Computed values

reaction cymene* + O* → cyclo[C(CH(CH3)2)CHCHC(CH2)CHCH]* + OH* on Ru(0001), cymene: p-cymene
functional: r2SCAN+rVV10//rev-vdW-DF2
remark: not checked against measurements
energy of reaction with all species adsorbed separately: 0.18 eV